[r2SCAN+rVV10] B2H6 on the bare p(2×2)-reconstructed Si(100) surface with buckled dimers, coverage 0.85 per nm², reacted: 1 of its B on 1 Si, 1 of its H on 1 Si, rearranged, and in the adsorbate 1 B-H bond opened (remark: this method missed its lab check; other products may be lower): reactive adsorption energy from the gas (negative if exothermic) = -1.28 eV
[ωB97M-V//r2SCAN+rVV10] atomic Cl adsorbed on amorphous SiO2 with 2.1 OSiMe3 and 2.1 OH per nm², coverage 0.69 per nm², reacted: on 1 Si, CH3 came loose from the slab, and in the surface 1 Si-C bond opened (remark: not checked against measurements; one small patch, and a learned potential made the glass; the surface is metastable, as it has a lower form; other products may be lower): reactive adsorption energy from the gas (negative if exothermic) = -1.10 eV